DFT results

Calculations on Yb3Al5O12 garnet with r2SCAN yield a ΔE_f of -3.42 eV/atom.
With r2SCAN, we obtain for Sc4CoCu3 (P4/mmm) a ΔE_f of -0.28 eV/atom.
With r2SCAN, we obtain for Pt12Cu3Al (P4/mmm) a ΔE_f of -0.28 eV/atom.
With r2SCAN, we obtain for SrPbHg2F8 (I-4m2) a ΔE_f of -2.51 eV/atom.
With r2SCAN+rVV10, we obtain for C16H15 (P-1) a ΔE_f of -0.05 eV/atom.
Calculations on Ba8RhPt2Au (P2/m) with r2SCAN yield a ΔE_f of -0.57 eV/atom.
With r2SCAN, we obtain for LaCuAu11 (C2/m) a ΔE_f of -0.26 eV/atom.
With r2SCAN, we obtain for CuAu2Sn4 (C2/m) a ΔE_f of -0.07 eV/atom.
With r2SCAN, we obtain for Sr2RhPt (Amm2) a ΔE_f of -0.53 eV/atom.
Calculations on Sr3Ni2As3 (Cmcm) with r2SCAN yield a ΔE_f of -0.90 eV/atom.
Calculations on Mg2Cu3In (P63/mmc) with r2SCAN yield a ΔE_f of -0.13 eV/atom.
With r2SCAN, we obtain for Zr2V3Rh (R-3m) a ΔE_f of -0.33 eV/atom.
Calculations on Zr4Bi2Sb (I-42d) with r2SCAN yield a ΔE_f of -0.54 eV/atom.
With r2SCAN+U, we obtain for Li4Ni3Sb(PO4)4 (Pm) a ΔE_f of -2.14 eV/atom.
With r2SCAN, we obtain for La4AgGeN (Cmcm) a ΔE_f of -0.81 eV/atom.
With r2SCAN, we obtain for ErCuSi (P63/mmc) a ΔE_f of -0.74 eV/atom.
With r2SCAN+rVV10, we obtain for C12H36GaI3O6S6 (R-3) a ΔE_f of -0.34 eV/atom.
Calculations on Ti6Nb5Pd (Immm) with r2SCAN yield a ΔE_f of -0.04 eV/atom.
With r2SCAN, we obtain for La2Fe2In (Immm) a ΔE_f of -0.03 eV/atom.
Calculations on Cs2HgSn3Se8 (P212121) with r2SCAN+rVV10 yield a ΔE_f of -0.72 eV/atom.
Calculations on Rb2PaU2Se6 (C2/m) with r2SCAN+rVV10 yield a ΔE_f of -1.62 eV/atom.
With r2SCAN, we obtain for Mg3Zn2As4 (C2/m) a ΔE_f of -0.43 eV/atom.
Calculations on CsCeCo2Cl8 (R-3) with r2SCAN+U+rVV10 yield a ΔE_f of -1.75 eV/atom.
Calculations on Pd12ZnSb3 (P4/mmm) with r2SCAN yield a ΔE_f of -0.38 eV/atom.
Calculations on Ce4Pu3O12 (P-1) with r2SCAN+U yield a ΔE_f of -3.71 eV/atom.
With r2SCAN, we obtain for SmCo9Si4 (I4/mcm) a ΔE_f of -0.40 eV/atom.
With r2SCAN, we obtain for LaAuGa (Pnma) a ΔE_f of -0.86 eV/atom.
Calculations on ScTa5C4 (C2/m) with r2SCAN yield a ΔE_f of -0.65 eV/atom.
Calculations on MnGa2Cl8 (C2/m) with r2SCAN+U+rVV10 yield a ΔE_f of -1.39 eV/atom.
With r2SCAN+rVV10, we obtain for Cs2SrCaAs2 (P-4m2) a ΔE_f of -1.04 eV/atom.
With r2SCAN, we obtain for NbW8 (I4/mmm) a ΔE_f of -0.03 eV/atom.
With r2SCAN, we obtain for Ba2SrIn2 (P-3m1) a ΔE_f of -0.44 eV/atom.